Computed values

Compound  Symmetry  System  Functional  Result
ReSSe  P3̄m1  -  rev-vdW-DF2  frequency of the lowest Γ-point optical mode (negative values denote imaginary frequencies) 20.17 cm^-1
Hg2Zn2S3Se  P3m1  -  HSE06@PBE  computed band-gap energy 1.21 eV
Ru₂PbSrO₆  I4̄2m  +2% (110) biaxial strain  WC  magnetization M 0.30 μ_B/atom
HfAl₂BaO₆  P4/mmm  -  MS2  computed direct band gap 2.712 eV
SnHf₂O₆  P3̄m1  -  PBEsol  computed band-gap energy 2.59 eV
lanthanum tristannide  Pm3̄m  lattice parameters set to LaPb₃ values  PBE  mean nearest-neighbor separation 3.519 Å; average Sn-site bond length (12 nearest neighbors) 3.519 Å
AuCo₃  Pm3̄m  -  PBEsol  unit-cell parameter a 3.642 Å; theoretical density 12.85 g/cm^3; mean nearest-neighbor separation 2.575 Å
Mo₂Nb₂O₁₁  R3̄m  -  PBE+D3(BJ)  formation energy -2.27 eV atom⁻¹